DFT results

formula	symmetry	functional	result
perovskite KMgF₃	-	r2SCAN	electron DOS mass mde 0.52 mₑ; effective density of states in the conduction band at room temperature 9.4e+18 per cm³; ΔE to next CB 2.52 eV; hole mass 3.8 mₑ; hole density-of-states effective mass 13 mₑ; valence band effective density of states Nv at room temperature 1.2e+21 per cm³
monoclinic KMn₂InCl₈	C2/m	r2SCAN+U+rVV10	electron DOS mass mde 0.71 mₑ; effective density of states in the conduction band at room temperature 1.5e+19 per cm³; ΔE to next CB (same spin) 0.40 eV; hole mass 8.0 mₑ; hole density-of-states effective mass 6.6 mₑ; valence band effective density of states Nv at room temperature 4.3e+20 per cm³
monoclinic AcBeBrF₄	C2/m	r2SCAN	electron DOS mass mde 0.49 mₑ; effective density of states in the conduction band at room temperature 8.5e+18 per cm³; ΔE to next CB 1.12 eV; hole mass 1.4 mₑ; hole density-of-states effective mass 7.6 mₑ; valence band effective density of states Nv at room temperature 5.3e+20 per cm³
rhombohedral K₄Y₃ScS₈	R-3m	r2SCAN+rVV10	electron DOS mass mde 0.80 mₑ; effective density of states in the conduction band at room temperature 1.8e+19 per cm³; ΔE to next CB 0.05 eV; hole mass 0.86 mₑ; hole density-of-states effective mass 1.7 mₑ; valence band effective density of states Nv at room temperature 5.4e+19 per cm³